Calculated properties

Within r2SCAN meta-GGA, CCr₃P (space group Cmcm) is found to have an average volume per atom of 11.3 Å3/atom.